DFT results

At the PET-OMat-S (machine-learned potential) level, Ni2PtFe (space group P4/mmm, No. 123) shows a mean atomic volume of 12.4 Å^3/atom.